DFT results

Compound  System  Functional  Remark  Si 2p core-level shift relative to the same atom in the defect-free structure [eV]
(110)Si/SiO2 structure  Si atom (bonded to 2 O at 1.61 to 1.62 Å and 2 Si at 2.30 to 2.33 Å; bonded to the added O; 1.1 Å into the Si from the interface) at interstitial O (charge 0; 0.7 Å into the Si from the interface) in a stack  r²SCAN ΔSCF on HSE06 geometries  atoms' shifts narrowly missed their lab check; one small model of the interface; the frozen core made Si's shifts 12% too large in test molecules  0.49
heterostructure of SiO2 on 4H-SiC with (11-20) substrate orientation  Si atom (bonded to 3 C at 1.89 to 1.95 Å and 1 Si at 2.46 Å; 1.8 Å from the defect's centre; 6.7 Å into the 4H-SiC from the interface) at a C vacancy (charge -2; 6.9 Å into the 4H-SiC from the interface) in a stack  HSE06 ΔSCF  atoms' shifts narrowly missed their lab check; one small model of the interface; the frozen core made Si's shifts 12% too large in test molecules  -1.74